Computed values

GGA-PBEsol predicts that La2Si2O7 [P21/m] (+1.5% biaxial strain in the (001) plane, other dimensions held) (remark: doubtful: two programs disagree under PBEsol) has a CBM effective mass of 0.77 m_e.